Computed values

## diamond (carbon), Sc substitutional (Sc_C), defect charge +1, concentration 1e20 cm⁻³, carrier-phonon scattering not included
PBEsol (partly with r2SCAN force constants) + T-matrix and Boltzmann transport results
remark: the same calculation in r2SCAN missed its lab check on dopants that give free carriers; rough, as its electronic state depends on the k-points; rough, as it relaxed to another structure than r2SCAN's; that move may be an artifact of one k-point; rough, as its distortion may be an artifact of one k-point
LTC at room temperature with the defect modelled solely by its mass difference ΔM: 766 W/mK
phonon thermal conductivity at room temperature with defect-induced force-constant changes but no mass difference: 569 W/mK

## beta-silicon nitride in P6₃/m, hexagonal, Zr at the Si position (Zr_Si), μ_tot(q = -1) = 1 μB, μ_tot(q = -2) = 0 μB
HSE results
remark: such energies were too low in their lab check
E_abs for electron photoemission to the conduction band from q = -2 (vertical): 2.19 eV
Eem for hole capture at q = -2 (vertical, if radiative): 3.57 eV

## La₄MgIr in F4̄3m, cubic, structure optimized with r2SCAN
LAK + Boltzmann transport with a constant relaxation time results
remark: the same calculation in r2SCAN missed its lab check on Hall coefficients for a constant mean free path
ordinary RH (295 K, B → 0): -21.4 ×10⁻¹⁰ m³/C

## HfZrO4 in Pc, F on O's site next to a vacancy of O, polar orthorhombic phase, Hf and Zr in alternate (001) planes, charge -3, on the O site with 2 Hf at 2.04 to 2.13 Å and 1 Zr at 2.17 Å and the O site with 2 Zr at 2.04 to 2.16 Å and 1 Hf at 2.13 Å
r²SCAN results
Bader atomic charge at a single O site (distance to defect centre: 3.9 Å): -1.33 e
Bader atomic charge at a single O site (distance to defect centre: 4.2 Å): -1.33 e
Bader atomic charge at a single O site (distance to defect centre: 4.5 Å): -1.34 e
Bader atomic charge at a single O site (distance to defect centre: 5.2 Å): -1.34 e

## GaN(0001) with an overlayer of Al₂O₃, O atom (bonded to 3 Al at 1.81 to 1.85 Å; 2.6 Å from the defect's centre; 5.0 Å into the amorphous Al2O3 from the interface at the Ga face (0001) of GaN) at an O vacancy (charge +2; 3.6 Å into the amorphous Al2O3 from the interface at the Ga face (0001) of GaN) in a stack
r2SCAN ΔSCF on HSE06 geometries results
remark: atoms' shifts narrowly missed their lab check; one small model of the interface; the glass has partly ordered; includes a wider rearrangement of the stack
ΔEB(O 1s) referenced to the average line position inside the a-Al₂O₃ layer without the defect: 0.92 eV

## In-Ga-Zn oxide (amorphous, 1:2:1 metal atomic ratio), O atom (bonded to 1 In, 1 Ga and 1 Zn; 2.97 Å from the defect) at an O vacancy holding one H (charge +1; as H on metal; the missing O was bonded to 1 Ga and 3 Zn; nearest metals Zn at 1.7 Å, Zn at 1.9 Å, Zn at 2.1 Å, Ga at 2.7 Å and In at 3.5 Å)
HSE06 on r2SCAN geometries results
remark: such values missed their lab check; a learned potential made the glass
C_Q(¹⁷O): 5.55 MHz

## structurally amorphous YAl, rapidly cooled from the liquid state
r2SCAN on PBEsol geometries results
remark: even the perfect host changes shape in PBEsol, so it may not keep this structure; a learned potential made the glass
DOS at the Fermi level: 0.74 states/(eV atom)
energy above the Cmcm crystal: 0.149 eV/atom

## hexagonal lanthana, Sb at the La position (Sb_La), O site (4 × La, 2.37–2.45 Å), q = -2
r²SCAN results
Bader atomic charge at a single La site (distance to defect centre: 3.2 Å): 2.03 e
Bader atomic charge at a single O site (distance to defect centre: 3.3 Å): -1.38 e
Bader atomic charge at a single O site (distance to defect centre: 3.4 Å): -1.38 e
Bader atomic charge at a single O site (distance to defect centre: 3.5 Å): -1.36 e
Bader atomic charge at a single O site (distance to defect centre: 3.7 Å): -1.40 e
O Bader charge (mean of 2 atoms, 3.8 Å from defect centre): -1.35 e

## gas-phase dissociative ionization e⁻ + PdCp(OH) → Pd(OH) + Cp⁺ + 2 e⁻
ωB97M-V//ωB97X-D3(BJ) results
remark: not checked against measurements; a ground state's spin is unsure
thermodynamic threshold (T = 0 K): 10.37 eV

## the aqueous cleavage of the Si-N bond of Si(NHSiH3)2(OH)-NHSiH3 (a cluster model of silicon nitride) by OH⁻, 3 further explicit waters, etchant at 1 mol/L, associative path
PBE0-D3(BJ)/SMD//B3LYP-D4 results
remark: this method missed its lab check; in ωB97M-V/SMD it lies below a neighboring minimum, so is no barrier from that side
Gibbs energy ΔG of the Si–N bond-breaking transition state TS3 at 25 °C referenced to infinitely separated reactants: 50.0 kJ mol⁻¹

## disilicon dinitride oxide in Cmc2₁, orthorhombic, vacancy-vacancy pair (V_O–V_Si), charge -3, spin 1/2, about C1 symmetry, nucleus: O with 2 Si at 1.63 Å, 4.28 Å from the atom with the most spin
r2SCAN on HSE06 geometries results
¹⁷O CQ: -5.26 MHz
N↑ − N↓ in the atom's Voronoi cell: 0.005 electrons

## dissociation of SiOC(CH₃)(CHC(CH₃)(O))* into acac* and Si* on Co(0001), acac: acetylacetonate
rev-vdW-DF2 results
remark: this method missed its lab check
forward activation barrier from the adsorbed reactant: 0.40 eV

## aqueous Si–N cleavage of the Si(OH)₃-NH₂ cluster model of SiN_x with water as the reactant and H₂SO₄ as the promoter, 1 M pre-complexed etchant, +3 explicit H2O, associative route
ωB97M-V/SMD//B3LYP-D4 results
remark: this method missed its lab check
Gibbs free energy of the reactant complex relative to the separated reactants at 25 °C: -12.8 kJ mol⁻¹
G(TS1) − G(separated reactants) for Si–O formation at 25 °C: -11.5 kJ mol⁻¹
ΔG(INT1, adduct) at 25 °C relative to separated reactants: -30.8 kJ mol⁻¹
G(TS2) − G(separated reactants) for H transfer at 25 °C: -17.2 kJ mol⁻¹
Gibbs free energy of the second intermediate (adduct) relative to the separated reactants at 25 °C: -19.0 kJ mol⁻¹
free energy of the third transition state (Si-N bond breaking with hydrogen transfer) with respect to the isolated reactants at 25 °C: -3.9 kJ mol⁻¹

## am-Ga₂O₃, O atom (bonded to 3 Ga; 2.99 Å from the defect) at an O vacancy (charge 0; the missing O was bonded to 3 Ga; nearest metals Ga at 1.3 Å, Ga at 1.7 Å, Ga at 2.4 Å, Ga at 3.3 Å and Ga at 3.7 Å)
HSE06 on r2SCAN geometries results
remark: such values missed their lab check; a learned potential made the glass
C_Q(¹⁷O): 4.52 MHz

## substitutional Sb at the Mo site 3.1 Å below the Si-terminated (112) surface of tetragonal MoSi₂
RPBE on rescaled rev-vdW-DF2 geometries results
remark: the same calculation in rev-vdW-DF2 missed its lab check on pure metals; metastable, as a structure with a displaced host atom lies lower
ΔE for host + SbH₃(g) → host with Sb in place of one Mo + 3/2 H₂(g) + Mo(s): 3.54 eV
E_segr from a like site at 5.0 Å depth to this site (negative if exothermic): -1.00 eV

## O-site F in amorphous In-Ga mixed oxide ([In]:[Ga] = 1:5), at an O position whose bonds to Ga were 1.89, 1.93, 2.06 and 2.28 Å long before the defect was created
HSE results
remark: a learned potential made the glass; not checked against measurements; one site in one model; includes a lasting rearrangement of the glass
energy change on filling the oxygen vacancy from ½F₂ (charge 0 before and +1 after, Fermi level at the conduction band edge, negative if favourable): -4.75 eV
energy change on filling the oxygen vacancy from ½F₂ (charge +2 before and +1 after, Fermi level at the conduction band edge, negative if favourable): -4.46 eV

## α-quartz silica in P3₂21, trigonal, As-H pair (As_Si–Hᵢ), μ_tot(q = 0) = 0 μB, μ_tot(q = -1) = 1 μB
HSE results
remark: it has rearranged away from the named sites; one charge is never the lowest (negative U); one vibration describes it poorly; such values missed their lab check
S (q = 0, from the q = -1 geometry): 92
energy of the effective phonon mode at charge 0, 1D configuration coordinate for the 0/-1 transition: 27 meV
energy of the effective phonon mode at charge -1, 1D configuration coordinate for the 0/-1 transition: 27 meV
photoluminescence linewidth at 0 K for recombination of a valence-band hole with the defect in charge state -1: 0.58 eV

## HCl/Y₂O₃(111) (bixbyite phase, coverage 4.6 nm⁻², clean starting surface), 1.94 nm² surface cell
r2SCAN+rVV10 results
remark: a rebuilt layer, which a real surface needn't reach
mean QTAIM (Bader) atomic charge in the starting surface, surface Y subsequently bonded to 1 added Cl: 2.20 e
mean Bader charge of surface Y bonded to 1 added Cl, after modification: 2.23 e
pre-modification average Y–O back-bond distance (bonds that remain unbroken) at surface Y sites that bind 1 added Cl: 2.269 Å
mean bond distance from surface Y carrying 1 added Cl to its back-bonded O neighbours, intact bonds, after modification: 2.327 Å

## gaseous SiCl3OH
ωB97X-D3(BJ) results
μ_tot: 1.66 D

## atomic sulfur adsorbate on unpassivated RuAl(110), θ = 1.00 nm⁻²
r2SCAN+rVV10 results
remark: this method missed its lab check
adsorption energy, negative when adsorption is favourable: -5.51 eV

## H-covered Si(001)-2×1 with rebonded SB steps, reaction Si2H6(g) + H* → SiH3* + SiH4(g) (exchange with a surface group; the molecule's Si atom gives one of its own H atoms to the leaving group, and takes the surface's) at a surface Si atom that is rebonded to a step, 4.73 nm² cell
transition-state theory on HSE06-D3(BJ)//r2SCAN+rVV10 results
remark: not checked against measurements
log10 of the rate coefficient in s⁻¹ for crossing the barrier out of the adsorbed state at 800 °C: 4.2
log10 of the rate coefficient in s⁻¹ for crossing the barrier out of the adsorbed state at 1000 °C: 5.5

## a-GaZnO (Ga:Zn = 1:2), Ga atom (bonded to 5 O; 3.77 Å from the defect) at interstitial H (charge -1; as H on metal; nearest metals Zn at 1.6 Å, Zn at 1.7 Å, Zn at 2.9 Å, Ga at 3.0 Å and Zn at 3.2 Å)
LAK on r2SCAN geometries results
remark: such values missed their lab check; a learned potential made the glass; usually not the lowest form at this charge
gallium-71 quadrupolar coupling C_Q: -13.6 MHz

## r-TiO₂ (rutile phase), (110) film strained 50% of the way to the lattice of RuO2, space group Cmm2
LDA results
remark: not checked against measurements
computed VBM–CBM gap: 1.83 eV

## *CH₃CH(CH₃)NCH → *CH₃C(CH₃)NCH + *H on CoSi₂(111) (Si-terminated)
r2SCAN+rVV10//rev-vdW-DF2 results
remark: not checked against measurements
reaction energy with each species adsorbed separately: 0.32 eV